Simulation summary

formula; space group; system; functional; V/N [Å³/atom]
AgCo₄Ti₅; P4/mmm; under uniaxial strain of +1% in the [110] direction; PET-OMat-S (machine-learned potential); 14.1